Simulation summary

the Σ21 (4-21)[11-2] symmetric tilt grain boundary in CsCl-type RuAl | r2SCAN + Landauer transport (remark: this method missed its lab check on pure metals' clean boundaries) | RA 1.31 fΩ m² | R̄ 63.8 % | Landauer conductance per unit cross-sectional area 0.4874 ×10¹⁵ S/m²
an isolated pair of neutral P and K atoms, lowest electronic state found | scalar-relativistic r2SCAN | E_HOMO at R = 1.6 Å -4.11 eV | E_HOMO at R = 1.8 Å -4.02 eV | E_HOMO at R = 2 Å -3.89 eV | E_HOMO at R = 2.2 Å -3.37 eV | E_HOMO at R = 2.4 Å -3.14 eV | E_HOMO at R = 2.6 Å -2.94 eV
transition state of the gas-phase ligand exchange Zn(CH3)2 + SiH3N(CH3)2 → Zn(N(CH3)2)(CH3) + SiH3CH3, via the spin-singlet route | ωB97X-D3(BJ) | unsigned imaginary frequency νi 295 cm⁻¹ | Zn–Si distance for the extra bond between the two reactants 2.61 Å | Zn-Si Mayer bond order (extra bond between the reactants) 0.20 | sum of Hirshfeld atomic charges Σq over the fragment from reactant 1 0.09 e
In-Ga-Zn oxide (amorphous, 1:2:1 metal atomic ratio), Zn atom (bonded to 4 O; 3.04 Å from the defect) at an O vacancy holding one H (charge -1; as H on metal; the missing O was bonded to 3 Ga; nearest metals Ga at 1.4 Å, Zn at 2.0 Å, Ga at 2.3 Å, Zn at 3.0 Å and Ga at 3.2 Å) | HSE06 on r2SCAN geometries (remark: such values missed their lab check; a learned potential made the glass; metals trap two of the electrons, and in HSE06 such forms are almost never as stable as charge +1) | ⁶⁷Zn NMR quadrupolar coupling parameter C_Q -20.6 MHz
NH2(ads) on PtSi(011) (b < a < c setting) with outermost Si layer | rev-vdW-DF2 | q_Bader(ads) -0.71 e | work function change upon adsorption at one adsorbate per 1.58 nm² -0.29 eV | highest harmonic vibrational frequency of the adsorbate 3554 cm⁻¹
hydroxylated β-Ga2O3(010), with 5.8 terminal OH and 5.8 bridging OH per nm², reaction O-H* + SnI4 → O-SnI3* + HI (first ligand exchange), 1.37 nm² cell | r2SCAN+rVV10 | zero-point correction to the activation barrier (from an intermediate) -0.14 eV | zero-point vibrational contribution to the energy of the activated complex, relative to the separated reactants -0.12 eV | zero-point energy correction to the adsorption energy before reaction 0.01 eV | ZPE(separated products) − ZPE(separated reactants) -0.16 eV
fcc Cu(111) / 4 atomic planes of hcp Ti(0001) / hcp Ru(0001) junction, stack listed bottom to top, 19:13:16 surface unit cells, maximum strain 2.4%, twist between close-packed rows of successive crystals 10° then 14° | LAK + Landauer transport (remark: the same calculation in r2SCAN missed its lab check on sharp joins of pure metals; an idealized interface) | RA 4.60 fΩ m² | R̄ (incident from bottom Cu) 83.3 % | average probability that an electron coming from the upper Ru is reflected 88.7 % | Landauer conductance per unit cross-sectional area 0.1872 ×10¹⁵ S/m²
gas-phase dissociation GeMeI⁺ → GeMe⁺ + I | ωB97M-V//ωB97X-D3(BJ) (remark: not checked against measurements) | dissociation energy (T = 0 K) 1.24 eV
a-HfO2 surface, F surface density 6.7 nm⁻², reaction Hf(C2H5)2* + F* + Zn(C2H5)2(g) → Hf(C2H5)3* + ZnF(C2H5)(g) at a top Hf atom (originally bonded to 5 F and 1 O), cell area 1.19 nm² | RPBE//r2SCAN+rVV10 (remark: not checked against measurements; a state may be metastable; one patch of a glass that a learned potential made; the surface is metastable, as it has a lower form) | reaction energy of ligand uptake 1.92 eV
the gas-phase dissociative electron attachment e⁻ + FeO(OH) → FeO + OH⁻ | r2SCAN-D4//ωB97X-D3(BJ) (remark: not checked against measurements; a ground state's spin is unsure) | thermodynamic threshold energy at 0 K 2.18 eV
gas-phase reaction H2O + Si(CH3)(OSiH3)3 → CH4 + Si(OH)(OSiH3)3, second reactant: a molecular model of a methyl; surface modeled: a low-k organosilicate | transition-state theory with Eckart tunneling on ωB97M-V//ωB97X-D3(BJ) (remark: not checked against measurements) | decadic logarithm of the fraction of reactive collisions in the infinite-pressure limit at 100 °C -29.3 | decadic logarithm of the fraction of reactive collisions in the infinite-pressure limit at 200 °C -24.3 | decadic logarithm of the fraction of reactive collisions in the infinite-pressure limit at 300 °C -21.0 | decadic logarithm of the fraction of reactive collisions in the infinite-pressure limit at 400 °C -18.6
diffusion of the Si vacancy along the coincidence interface of B20 CoSi(001) with two sheets of graphene, 4 surface cells on 15 of graphene, rotated 15°, with graphene strained by 0.8% and -3% | rev-vdW-DF2 (remark: the same calculation in r2SCAN missed its lab check; an idealized interface; the defect probably lies lower away from the interface; not relaxed in its magnetic state; the interface was relaxed in a higher electronic state) | ΔEm ([100]) 0.93 eV | ΔEm ([010]) 1.14 eV | lowest-direction migration energy relative to bulk 0.05 eV | migration barrier in the easiest direction minus the bulk's, plus the segregation energy -0.25 eV
lone Ir adatom at a step of Ta(110) whose edge runs along a close-packed row | transition-state theory on r2SCAN+rVV10 with PBEsol's prefactor (remark: this method missed its lab check on barriers; the slab's magnetism may be an artefact) | periphery-diffusion hopping rate per path along the foot of the step at 25 °C 3.0 s⁻¹ | periphery-diffusion hopping rate per path along the foot of the step at 100 °C 670 s⁻¹ | periphery-diffusion hopping rate per path along the foot of the step at 250 °C 320000 s⁻¹ | periphery-diffusion hopping rate per path along the foot of the step at 400 °C 9.9e+06 s⁻¹
the reaction HiPr-amd* → iPr-amd* + H* on Cu(111), HiPr-amd: N,N'-diisopropylacetamidine, iPr-amd: N,N'-diisopropylacetamidinate | RPBE//rev-vdW-DF2 (remark: the reactant is unbound in this method, so this means little) | activation energy from the adsorbed reactant 1.33 eV
w-AlN, Al-site Tc (TcAl), charge 0, atom: N with 4 Al at 1.91 to 1.95 Å, 2.6 Å from the defect | HSE06 ΔSCF on r2SCAN geometries (remark: such values missed their lab check) | N 1s core-level shift relative to the perfect crystal 0.42 eV
hydroxyl-terminated α-Al2O3(0001) with 15.3 bridging OH groups per nm², etch step *Al + *OH + HCl(g) + H2O(g) → *Al-Cl + H2O(g) + H2O(g) (HCl turning OH into H2O, with H2O as the proton's relay), cell area 1.37 nm² | RPBE//r2SCAN+rVV10 (remark: not checked against measurements; a barrierless path may exist; a higher saddle may lie on the way; a lower path may exist; the saddle covers only a later part of the step; the saddle covers only part of the step; the saddle may be that of another motion) | ETS − E_products(ads) 0.01 eV
β-Si3N4(0001) with 6.0 NH2 and 6.0 NH per nm², C atom (in C5HF6O2, which has no bond to the surface; bonded to 3 F and C; one of 2 alike) of reacted hexafluoroacetylacetone (enol) (split into C5HF6O2 (with no bond to the surface) and H (on N)), coverage 0.67 per nm² | r2SCAN+rVV10 (remark: other products may be lower) | smallest bond length d(C–F) 1.34 Å | distance from C to its farthest bonded F neighbor 1.36 Å | length of the C–C bond 1.55 Å | height relative to the topmost heavy atom of the surface before adsorption 3.4 Å
BPSG (Si28B6P4O75 model, Si:B:P = 14:3:2), reaction Si-O + HF → Si-F + H-O of one molecule with one Si-O bond, for one representative 1.61 Å Si–O bond, attacked Si coordinated by 4 O, leaving O by 2 Si, Si–O–Si angle 150° | PBE0-D3(BJ) on r2SCAN+rVV10 geometries (remark: the glass is a bond-switching model) | calculated gamma-point energy gap of the simulation cell before exposure to the molecule 7.63 eV | calculated Γ-point band gap of the supercell in the pre-reaction complex 7.71 eV | calculated HOMO–LUMO gap of the transition-state cell at Γ 7.69 eV | calculated Γ-point electronic gap of the cell in the reaction's final state 7.64 eV
YRu2Si2 [I4/mmm], monocrystalline with (001) top facet, current flow along [100], zero surface specularity | r2SCAN + a Boltzmann size-effect model (remark: not checked against measurements; its bulk resistivity comes from a calculation that missed its lab check) | 295 K resistivity of a square nanowire, 5 nm × 5 nm cross-section 58.6 μΩ·cm | 295 K resistivity of a square nanowire, 10 nm × 10 nm cross-section 37.7 μΩ·cm | 295 K resistivity of a square nanowire, 20 nm × 20 nm cross-section 27.4 μΩ·cm
Al2Y [Fd-3m], V_AlV_Y | r2SCAN + transition-state theory with r2SCAN vibrations (remark: this method missed its lab check on diffusion in compounds) | log10 Dd (Dd in cm²/s, diffusivity of the defect itself, T = 300 °C) -10.4
wurtzite GaN, N-on-Ga antisite (NGa), charge 0, atom: Ga with 4 N at 1.84 to 1.97 Å, 3.4 Å from the defect | r2SCAN ΔSCF (remark: such values missed their lab check, which had only other elements) | Ga 2p core-level shift relative to the perfect crystal -0.57 eV | initial-state Ga 2p binding-energy shift with respect to the pristine crystal -0.55 eV | final-state term of the Ga 2p CLS (referenced to the defect-free bulk) -0.02 eV
diamond cubic Si [Fd-3m], O substitutional (OSi), q = -1, S = 1/2, O displaced into an interstitial-vacancy-like configuration, defect density 1e20 cm⁻³, without electron-phonon scattering | HSE06 (partly with r2SCAN force constants) + T-matrix and Boltzmann transport (remark: the same calculation in r2SCAN missed its lab check on dopants that give free carriers; leaves out scattering by the defect's spin or reorientation; from a small supercell, whose images affect the defect strongly) | lattice thermal conductivity κL at 300 K in the mass-only approximation for defect scattering 161 W/m-K | LTC at 300 K with the defect modelled solely by changes in interatomic force constants 65.4 W/m-K
fully strained (unrelaxed in-plane) epitaxial Pd layer on Pt(110) | rev-vdW-DF2 (remark: the same calculation in r2SCAN+rVV10 missed its lab check on wetting) | wetting energy per atom for monolayer 1 (relative to unstrained bulk metal, negative if wetting is favorable) -0.28 eV | formation energy per atom of monolayer 2 relative to the unstrained bulk metal 0.01 eV | formation energy per atom of monolayer 3 relative to the unstrained bulk metal 0.03 eV | change in surface free energy from the first ML at 0 K, with the metal chemical potential set to the bulk metal -0.41 J/m2 | binding energy per atom of the first monolayer relative to free atoms (positive = bound) 4.30 eV | energy per atom to bury the first monolayer beneath the top substrate layer 0.24 eV
amorphous In-Ga oxide (In:Ga = 3:1), O atom (bonded to 2 In and 1 Ga; 3.89 Å from the defect) at an O vacancy holding two H (charge +2; as one H on metal and a hydroxyl; the missing O was bonded to 2 In and 2 Ga; nearest metals Ga at 2.0 Å, In at 2.2 Å, Ga at 2.2 Å, In at 2.7 Å and Ga at 3.4 Å) | HSE06 on r2SCAN geometries (remark: such values missed their lab check; a learned potential made the glass) | ¹⁷O quadrupole coupling C_Q (eQV_zz/h) 4.98 MHz
Hf0.5Zr0.5O2 in the monoclinic P21/c phase with cation-site fractions of 3.12% Al and 3.12% Sc and a compensating O-site vacancy fraction of 1.56%, fully relaxed, single Hf15Zr15AlScO63 SQS | r2SCAN meta-GGA (remark: not checked against measurements) | smallest pseudocubic lattice constant 5.136 Å | middle pseudocubic lattice parameter 5.187 Å | longest pseudocubic lattice constant 5.293 Å
an extra Mo atom in silicon-rich hydrogenated amorphous silicon nitride (SiN:H) with 13% H, charge 0, mean over cells | DD-PBE0 on r2SCAN geometries (remark: not checked against measurements; the glass is a bond-switching model; a lower path may be missing) | diffusion barrier for 10 Å of travel starting at the global-minimum site 4.14 eV
elementary step CCHCH2CCCH2CHC* + O* → CCHCH2CCCHCHC* + OH* on Rh(211) | optB88-vdW//rev-vdW-DF2 (remark: the same calculation in rev-vdW-DF2 missed its lab check) | activation energy Ea (reference: reactants adsorbed separately) 0.94 eV
anion dissociation (CClI⁻ → CI + Cl⁻, gas phase) | ωB97M-V//ωB97X-D3(BJ) (remark: not checked against measurements) | dissociation energy (T = 0 K) 1.80 eV
tetragonal (P42/nmc) HfO2:Sr with Sr at a cation-site fraction of 3.12% and compensating V_O at an O-site fraction of 1.56%, epitaxially strained to the (111) plane of the polar phase at +1% biaxial strain, in its own lowest-energy orientation, single Hf31SrO63 SQS | r2SCAN meta-GGA (remark: not checked against measurements; the tetragonal cell is distorted, and is tetragonal only on average) | calculated energy band gap (counting any defect levels) 4.78 eV
HCl on Ru(0001) with one hcp-hollow O per four surface Ru atoms in a (2×2) arrangement, non-dissociative adsorption, θ = 0.99 nm⁻² | r2SCAN+rVV10 (remark: not checked against measurements; at best metastable, as a reacted form is lower in r2SCAN+rVV10) | energy of adsorption, negative when adsorption is favorable -0.74 eV
Si32P4O74 supercell representing PSG with Si/P = 8, one HCl molecule, most favorable site in one cell, center to nearest glass atom 3.06 Å before insertion, shortest contact after insertion 1.86 Å for H–O | r2SCAN on r2SCAN+rVV10 geometries (remark: not checked against measurements; the glass is a bond-switching model; for the intact gas, which may also react with the glass) | solution energy (relative to the free gas, negative if bound) -0.17 eV
O vacancy with added NH near the interface of amorphous Al2O3 on bixbyite In2O3(001), 0.0 Å deep in bixbyite-phase In2O3, relative to interface 1 | HSE06 hybrid DFT (remark: one site in one model; this method missed its lab check) | isotropic N-14 hyperfine coupling constant of the atom with the largest spin density, charge state +1 25.2 MHz